At the HSE06 level, Nb on Zr's site next to interstitial H in monoclinic ZrO2 [P21/c] (charge +1, spin 1/2, about C1 symmetry, nucleus: Nb with 7 O at 2.05 to 2.21 Å and 1 H at 2.34 Å, part of the defect and with the most spin) (remark: not checked against measurements) shows a ⁹³Nb quadrupole coupling constant e²Qq/h of -85.6 MHz and a quadrupole asymmetry parameter of 0.38.
At the r²SCAN on HSE06 geometries level, the silicon–niobium complex (Si<sub>Hf</sub>–Nb<sub>Hf</sub>) in m-hafnia (charge 0, spin 1/2, about C1 symmetry, nucleus: Nb with 7 O at 2.01 to 2.27 Å, part of the defect and with the most spin) (remark: not checked against measurements; the sign means little, as η is near 1) shows a ⁹³Nb quadrupole coupling constant e²Qq/h of -70.4 MHz.